DFT results

With r2SCAN+rVV10, we obtain for octafluorocyclobutane adsorbed on θ-TaN(0001), with a full layer of NH in the places of the next N (molecularly adsorbed at 1.12 per nm²) (remark: an idealized termination) a closest-contact distance between adsorbate F and surface H atoms not bonded to each other of 2.40 Å.